Calculated properties

Crystal & Symmetry & Case & Theory & Remark & Result \\
\hline
Li3SbO4 & P-43n & - & MACE-MPA-0 (machine-learned potential) & - & VRH shear modulus G 15.20 GPa; polycrystalline Young's modulus (Hill) 41.43 GPa; second-order elastic constant C11 112.5 GPa; second-order elastic constant C12 19.05 GPa; second-order elastic constant C44 5.46 GPa; highest phonon frequency at q = 0 for the cell used in the calculation 743.0 cm-1 \\
ZrVAg & P4/nmm & at 2.5 GPa & r²SCAN & - & calculated Eg 0.00 eV \\
Sn3Si4C3 & R3m & +3% biaxial strain in the (0001) plane & r2SCAN+SOC & doubtful & density of electronic states g(E) within roughly 0.2 eV on either side of the Fermi level 0.088 states/eV per atom; total energy per atom referenced to zero strain 17.51 meV/atom \\
V6CN2 & P312 & - & PET-OMAD-S (machine-learned potential) & - & mean atomic volume 10.3 Å^3/atom \\
PbMg2ZnSeTe3 & Amm2 & - & PET-MAD-S 1.6 (machine-learned potential) & without LO-TO splitting & highest Γ-point phonon frequency 223 cm-1 \\
HfFe5 & F-43m & +2.4% [110] uniaxial strain & PET-OMat-S (machine-learned potential) & - & total energy per atom referenced to zero strain 4.102 meV/atom; uniaxial normal stress (compression negative) 4.215 GPa \\
Ru5Ag3 & Amm2 & - & MACE-MPA-0 (machine-learned potential) & - & enthalpy of formation 0.55 eV/atom \\
K2TeBr4I2 & I4/m & (001) plane strained biaxially by +3% & r²SCAN & - & wavenumber of the lowest-lying optical phonon at the Brillouin zone centre (negative if imaginary) 12.85 cm-1; one-third of the trace of the high-frequency dielectric tensor 3.949; long-wavelength refractive index n∞ averaged over polarisation directions 1.987; birefringence Δn (ne − no) 0.178 \\
TaSnSe2 & P-6m2 & -0.75% uniaxial strain along [1-100] & r²SCAN & without LO-TO splitting & highest Γ-point phonon frequency 279 cm-1 \\
VMnIrNi & Pmmm & - & r2SCAN+rVV10 & doubtful & mean atomic volume 12.6 Å^3/atom \\
Cd2SiTe4 & I-42m & - & r²SCAN & - & mean atomic volume 34.9 Å^3/atom \\
TiRh5 & Cmmm & under 10 GPa & r²SCAN & - & mean atomic volume 13.4 Å^3/atom \\